Computed values

1. Li₅CdCu₄ (space group Cmmm): PBEsol volume per atom 13.9 Å³/atom